When a two-dimensional crystal of As4P3Br3 is calculated with DFT-PBE (remark: doubtful), the electron affinity is 4.53 eV.